Calculated properties

A 2D sheet of S3TeW2 [Pmc21] (thickness 1 layer) was studied in r2SCAN+rVV10, where its cleaving energy equals 0.37 J/m^2.